* Sc3NO3 (space group P21/m), F substituting for O (site 3 of 3), 1 in 12: DFT-HSE06 (remark: doubtful: it includes the strain energy of another functional's geometry) substitution energy 0.85 eV
* Al6Ge5 (space group R-3c), Mo substituting for Al, 1 in 24: rev-vdW-DF2 (remark: doubtful: it includes the strain energy of another functional's geometry) substitution energy 2.19 eV
* LiCa₃SbO₆ (space group #167), Sn atom occupying a Sb lattice site (SnSb), 1 of 4 replaced: DFT-r2SCAN (remark: doubtful) substitution energy 2.21 eV
* TaPd (space group #129), Au atom occupying a Pd lattice site (AuPd), 1 of 16 replaced: r²SCAN+rVV10 substitution energy 0.53 eV
* AgCu₂Cl₄ (space group #111), Hg atom occupying a Cu lattice site (HgCu), 1 of 8 replaced: DFT-HSE06 (remark: doubtful: it includes the strain energy of another functional's geometry) substitution energy -0.52 eV
* Cu₃SbTe₄ (space group #31), Bi atom occupying a Sb lattice site (BiSb), 1 of 4 replaced: r²SCAN+D4 substitution energy -0.06 eV
* CoNi₇Si₂Ge₂ (space group #6), Ga atom occupying a Si lattice site (GaSi) (next to 10 Ni), 1 of 4 replaced: DFT-HSE06 substitution energy 0.63 eV
* AcAuAsH (space group #156), Mg atom occupying an Au lattice site (MgAu), 1 of 8 replaced: DFT-PBEsol substitution energy -0.09 eV
* Sn₅Ge₃Si₄ (space group #6), Ga atom occupying a Si lattice site (GaSi) (next to 2 Ge and 2 Si), 1 of 8 replaced: DFT-PBEsol substitution energy -0.24 eV
* Ge₃Si (space group #26), As atom occupying a Ge lattice site (AsGe) (site 3 of 3), 1 of 24 replaced: MS2 (remark: doubtful: it includes the strain energy of another functional's geometry) substitution energy 0.57 eV
* SrMgHfPt₂ (space group #119), Pd atom occupying a Pt lattice site (PdPt), 1 of 10 replaced: DFT-PBEsol substitution energy 0.80 eV
* TaW₃Mo₃N₇ (space group #8), Nb atom occupying a Mo lattice site (NbMo) (site 1 of 3), 1 of 9 replaced: DFT-PBEsol substitution energy -1.76 eV
* γ-Nb₅Si₃, Sb atom occupying a Si lattice site (SbSi), 1 of 12 replaced: rMS-RPBEl (remark: doubtful: it includes the strain energy of another functional's geometry) substitution energy 1.23 eV
* Ti2AlC MAX phase (space group P63/mmc), Cr substituting for Al, 1 in 8: DFT-HSE06 substitution energy 1.94 eV
* α-Ti₃C₂Si, Mg atom occupying a Si lattice site (MgSi), 1 of 8 replaced: DFT-r2SCAN substitution energy 1.36 eV
* Cu₃Sn (space group #194), Co atom occupying a Sn lattice site (CoSn), 1 of 6 replaced: SevenNet-0 (machine-learned potential) substitution energy 1.09 eV
* PdCu₄Sb (space group #216), Pt atom occupying a Cu lattice site (PtCu), 1 of 16 replaced: PET-OMat-S (machine-learned potential) substitution energy -0.29 eV
* Ti3Nb2C4 (space group C2/m), N substituting for C (next to 1 Nb and 5 Ti), 1 in 12: DFT-PBEsol substitution energy -2.05 eV
* HfCl₂Br₂ (space group #13), Te atom occupying a Br lattice site (TeBr), 1 of 12 replaced: DFT-r2SCAN (remark: doubtful: it includes the strain energy of another functional's geometry) substitution energy 2.69 eV
* Ba₂AuSb (space group #123), Ca atom occupying a Ba lattice site (CaBa), 1 of 16 replaced: DFT-r2SCAN substitution energy 0.42 eV
* MgC2 (space group P42/mnm), Co substituting for Mg, 1 in 16: DFT-PBEsol substitution energy 2.35 eV
* monoclinic LaTaO4 (space group P21/c), Nb substituting for Ta, 1 in 4: DFT-r2SCAN substitution energy 0.76 eV
* Ga₈P₂As₃Sb₃ (space group #6), Sn atom occupying a Ga lattice site (SnGa) (site 1 of 8), 1 of 16 replaced: r²SCAN+D3(BJ)-ATM substitution energy 1.28 eV
* ScRh₃Si₇ (space group #167), In atom occupying a Si lattice site (InSi) (9-fold site), 1 of 28 replaced: DFT-r2SCAN substitution energy 0.93 eV